DFT results

When cubic Sn₂Co₆B [Fm3̄m] is calculated with r²SCAN, the largest site-resolved magnetic moment is 1.03 Bohr magnetons, the μ0M is 0.00 T, the absolute value of the spin polarization at EF is 0.00 % and the min(E_non-FM) − EFM is -12 meV per magnetic atom.
When the rhombohedral PbCaTe₂(101̄7) surface [R3̄m] is calculated with r²SCAN+rVV10, the surface energy is 0.46 J m-2.
When the trigonal SiAs₄Te₇(101̄2) surface [P3̄m1] is calculated with r²SCAN+rVV10, the surface energy is 0.38 J m-2.
When the (10-14) surface of Fe6Co [R-3m] is calculated with r²SCAN, the surface energy is 2.72 J m-2.
When LuMg2Cr3S8 [R-3m] is calculated with r²SCAN, the volume per atom is 19.9 Å³/atom.
When orthorhombic AlTi₂Si₃ [Amm2] is calculated with r²SCAN, the shear modulus is 108 GPa and the Young's modulus (Y) is 256 GPa.
When CoZn3 [P63/mmc] is calculated with r²SCAN, the E_f is -0.01 eV atom⁻¹.
We ran diffusion Monte Carlo on cohesion (with LDA's fixed nodes) on rock-salt barium sulfide and found that its DMC cohesive energy is 4.86 eV atom⁻¹. When BaS (Fm-3m) is measured, the cohesive energy is 214.6 kcal/mol (rock salt).